crystal & symmetry & method & remark & result \\
\hline
Ca5VP4 & P21/m & r2SCAN & - & crystal density 2.71 g cm⁻³; E$_{coh}$ 4.06 eV/atom; density of states at the Fermi level 0.108 per eV per atom \\
Ag$_{3}$InHfO$_{5}$ & P4mm, #99 & r2SCAN & the magnetic order is undecided & largest atom-resolved magnetic moment 0.25 μB; magnetisation μ$_{0M}$ 0.06 T; Fermi-level spin polarization magnitude 71 %; lowest energy among non-FM spin configurations, referenced to FM 1 meV per magnetic atom \\
MgMnVO$_{4}$ & Imma, #74 & r²SCAN+U & - & largest atom-resolved magnetic moment 3.99 μB; magnetisation μ$_{0M}$ 0.00 T; lowest energy among non-FM spin configurations, referenced to FM -10 meV per magnetic atom \\
TiIr$_{2}$O$_{7}$ & P2$_{1}$, #4 & r²SCAN+rVV10 & - & crystal density 8.20 g cm⁻³; decomposition energy (negative if stable) 40 meV atom⁻¹; E$_{coh}$ 5.58 eV/atom; density of states at the Fermi level 0.29 per eV per atom \\